Calculated properties

formula	space group	theory	result
Cu<sub>2</sub>CaAs<sub>2</sub>	No. 139	DFT-r2SCAN	daylight transmittance of a 10 nm film 41 %
La2Au3As3	P63/mcm	r²SCAN+rVV10	absolute value of eQV_zz/h at the gold nucleus 593 MHz; Au NQR frequency ν<sub>NQR</sub> (highest line) 300 MHz